DFT results

Compound, Method, Remark, "std. dev. of ΔE_r among sites (O vacancy filling, reactant ½N2, charge state 0 to -1, Fermi level at the CB minimum) [eV]", "std. dev. of ΔE_r among sites (O vacancy filling, reactant ½N2, charge state +2 to -1, Fermi level at the CB minimum) [eV]"
substitutional nitrogen impurity (N_O) in an amorphous oxide of In and Zn in the atomic ratio 1:2, HSE06, "a learned potential made the glass; not checked against measurements, and a related check on crystals missed", 0.35, 1.05